DFT results

With r²SCAN + spin-orbit coupling, we obtain for Ag2HgGeO4 [Fmm2] (remark: The undoped crystal's own electrons and holes change the coefficient by 10 μV/K or more up to 10²¹ per cm³ at 300 K, up to 10²¹ at 600 K and up to 10²¹ at 900 K, and the second set's often at heavier doping and lower temperature too. Those values, of which some even have their sign reversed, hang on the overlap, and on giving electrons and holes the same relaxation time. r2SCAN can close a real gap. HSE06 gives these bands a gap of 0.81 eV) a thermopower of the undoped material at 300 K assuming DOS-proportional scattering of -51 uV/K, a thermopower of the undoped material at 600 K assuming DOS-proportional scattering of -42 uV/K and a thermopower of the undoped material at 900 K assuming DOS-proportional scattering of -43 uV/K. Calculations on Co3Al [Fm-3m] with GGA-PBEsol yield an electrical resistivity at 300 K of 7.9 μΩ·cm. Calculations on Li(H2SeO3)(HSeO3) (lithium trihydrogen selenite) [Pc] with r²SCAN yield a static ε_r of 7.1. Measurements on it find a static permittivity of 29 (298 K, at 10 kHz). With r²SCAN+U, we obtain for NiTa2O6 (nickel tantalate) [P42/mnm] a mean linear CTE at 300 K of 6.4 ppm/K, a mean coefficient of linear thermal expansion from 300 to 1000 K of 7.6 ppm/K, a full-QHA average linear expansion coefficient α at 300 K of 6.7 ppm/K, an average Gruneisen parameter at 300 K of 1.42, a rate of pressure rise with temperature at constant volume at 300 K of 3.9 MPa/K and a zero-point lattice expansion ΔV/V of 0.58 % of volume. Calculations on ScSnF7 [P21] with r²SCAN (remark: has imaginary modes) yield a frequency of the most unstable phonon mode of -32 cm⁻¹, a phonon cutoff frequency of 668 cm⁻¹ and an ω_LO,max at Γ of 665 cm⁻¹. Calculations on hole transport in Mg2SiO4 (magnesium orthosilicate) [Cmc21] with r²SCAN + spin-orbit coupling yield a S at carrier concentration 1e+18 cm⁻³ and T = 600 K of 798 uV/K, a S at carrier concentration 1e+19 cm⁻³ and T = 600 K of 600 uV/K, a S at carrier concentration 1e+20 cm⁻³ and T = 600 K of 402 uV/K and a S at carrier concentration 1e+21 cm⁻³ and T = 600 K of 208 uV/K. Calculations on CuScOTe [P4/nmm] (at 300 K) with r²SCAN yield a median mean free path Λ of thermal energy carriers of 2.5 nm, a median group speed of heat-conducting phonon modes of 2.6 km/s and a median relaxation time τ of the heat carriers of 0.85 ps. With r²SCAN + spin-orbit coupling, we obtain for hole transport in CrO2F2 (chromyl fluoride) [P21/c] (remark: The holes are so heavy that they may hop rather than move in bands, which the calculation assumes) a S at carrier concentration 1e+18 cm⁻³ and T = 600 K of 863 uV/K, a S at carrier concentration 1e+19 cm⁻³ and T = 600 K of 665 uV/K, a S at carrier concentration 1e+20 cm⁻³ and T = 600 K of 466 uV/K and a S at carrier concentration 1e+21 cm⁻³ and T = 600 K of 266 uV/K. With r²SCAN + spin-orbit coupling, we obtain for ordered Hg0.5Zn0.5Te [P-4m2] (remark: The undoped crystal's own electrons and holes change the coefficient by 10 μV/K or more up to 10¹⁸ per cm³ at 600 K and up to 10¹⁹ at 900 K, and the second set's often at heavier doping and lower temperature too. Those values, of which some even have their sign reversed, hang on the gap, and on giving electrons and holes the same relaxation time. r2SCAN usually makes a gap too narrow. HSE06 gives these bands a gap of 0.67 eV) an undoped electrical conductivity over relaxation time along the a axis at 300 K of 0.0023 ×10¹⁸ per Ω m s, an undoped electrical conductivity over relaxation time along the a axis at 600 K of 0.12 ×10¹⁸ per Ω m s, an undoped electrical conductivity over relaxation time along the a axis at 900 K of 0.55 ×10¹⁸ per Ω m s, a c-axis electrical conductivity per relaxation time σ/τ of the undoped material at 300 K of 0.0016 ×10¹⁸ per Ω m s, a c-axis electrical conductivity per relaxation time σ/τ of the undoped material at 600 K of 0.090 ×10¹⁸ per Ω m s and a c-axis electrical conductivity per relaxation time σ/τ of the undoped material at 900 K of 0.43 ×10¹⁸ per Ω m s. With HSE06 + spin-orbit coupling, we obtain for hole transport in ZnVO3F [P21/m] a S at carrier concentration 1e+18 cm⁻³ and T = 300 K of 809 uV/K, a S at carrier concentration 1e+19 cm⁻³ and T = 300 K of 610 uV/K, a S at carrier concentration 1e+20 cm⁻³ and T = 300 K of 412 uV/K and a S at carrier concentration 1e+21 cm⁻³ and T = 300 K of 218 uV/K. With r²SCAN+rVV10 and r²SCAN, we obtain for Pb4SeBr6 [Imm2] an average electronic permittivity ε_el of 6.16. With PBEsol + spin-orbit coupling, we obtain for La5PtSe4 [I4/mmm] a plasma energy ħω_p of 3.0 eV, a Fermi velocity v_F (rms) of 0.43 ×10⁶ m/s, a Fermi-level density of states g(E_F) summed over spin of 0.53 per eV per atom, an Eliashberg coupling constant λ of 0.32, an electron–phonon transport coupling constant λ_tr of 0.35 and an energy below which phonons contribute 50% of the transport coupling constant λ_tr of 11 meV.